Computed values

According to HSE06, the (110) surface of cadmium manganese oxide Cd<sub>2</sub>Mn<sub>3</sub>O<sub>8</sub> (C2/m) (film thickness 15.1 Å) (remark: not the ground state) has a net magnetic moment μ of 0.7 Bohr magnetons per atom. At the r²SCAN level, intermetallic FePt<sub>2</sub>Ni<sub>8</sub> (C2/m) shows a net magnetic moment μ of 0.9 Bohr magnetons per atom. According to r2SCAN+rVV10, the (101) surface of RuCo4Al5 (P4/mmm) (11.2 Å film) has a net magnetic moment μ of 0.3 Bohr magnetons per atom. According to r²SCAN, the (110) surface of intermetallic Co<sub>2</sub>NiAg (P4mm) (film thickness 3.7 Å) has a net magnetic moment μ of 1.2 Bohr magnetons per atom. At the GGA-PBEsol level, the (110) surface of intermetallic FeNiCu<sub>2</sub> (P4mm) (film thickness 5.3 Å) shows a net magnetic moment μ of 0.9 Bohr magnetons per atom. At the r²SCAN level, the (010) surface of MnSbS<sub>2</sub>Cl (Pnma) (film thickness 5.7 Å) (remark: not the ground state) shows a net magnetic moment μ of 1.0 Bohr magnetons per atom. At the LDA level, the yttrium molybdenum tungsten sulfide Y<sub>5</sub>MoWS<sub>12</sub> (C2) (remark: doubtful: a missing or small moment may come from starting with too little spin, or none) shows a net magnetic moment μ of 0.0 Bohr magnetons per atom. According to GGA-PBEsol, the (001) surface of cobalt indium oxide Co<sub>4</sub>InO<sub>8</sub> (F-43m) (film thickness 12.2 Å) has a net magnetic moment μ of 0.1 Bohr magnetons per atom. At the HSE06 level, a (001) slab of intermetallic TiIn (thickness ≈ 10 Å, indexed as {10-10} in the underlying hexagonal cell, Ga substituted for the outermost In) shows a net magnetic moment μ of 0.8 Bohr magnetons per atom. At the r2SCAN+rVV10 level, the iron tin lead oxide FeSnPb<sub>2</sub>O<sub>6</sub> (R3) shows a net magnetic moment μ of 0.4 Bohr magnetons per atom. At the r²SCAN level, a (100) slab of CdCoOS (film thickness ~11 Å, plane indexed on the ordered lattice) shows a net magnetic moment μ of 0.6 Bohr magnetons per atom. According to HSE06, the (11-20) surface of intermetallic Co<sub>2</sub>NiCu (R3m) (film thickness 3.7 Å) has a net magnetic moment μ of 1.2 Bohr magnetons per atom. At the r²SCAN level, NbMoWCrN<sub>2</sub> (P4mm) shows a net magnetic moment μ of 0.3 Bohr magnetons per atom. At the HSE06 level, intermetallic CoNiCu<sub>3</sub> (Imm2) shows a net magnetic moment μ of 0.5 Bohr magnetons per atom. According to LDA+SOC, CoPdNi (C2/m) has a net magnetic moment μ of 0.9 Bohr magnetons per atom. According to GGA-PBEsol, intermetallic CrCo<sub>5</sub>Ga<sub>4</sub> (P4/mmm) has a net magnetic moment μ of 0.4 Bohr magnetons per atom. According to HSE06, the (10-10) surface of LiTiTe2 (P-3m1) (10.1 Å film) has a net magnetic moment μ of 0.2 Bohr magnetons per atom. According to PBEsol+U, BaSrUNiO6 (F-43m) has a net magnetic moment μ of 0.2 Bohr magnetons per atom. According to HSE06, the (010) surface of MnAl2 (Fddd) (3.9 Å film) has a net magnetic moment μ of 1.2 Bohr magnetons per atom. At the GGA-PBEsol level, intermetallic WIrCo<sub>2</sub> (Cmcm) shows a net magnetic moment μ of 0.1 Bohr magnetons per atom. According to SOGGA, an YMn₂PN(100) slab (#63) (d_slab = 3.6 Å) has a net magnetic moment μ of 1.6 Bohr magnetons per atom. At the BEEF-vdW level, Sc6IrCo5 (Cmmm) shows a net magnetic moment μ of 0.1 Bohr magnetons per atom. At the HSE06 level, the barium molybdenum fluoride BaMoF<sub>6</sub> (R-3) shows a net magnetic moment μ of 0.2 Bohr magnetons per atom. At the LDA level, CdCl2-type cobaltous chloride (R-3m) shows a net magnetic moment μ of 1.0 Bohr magnetons per atom.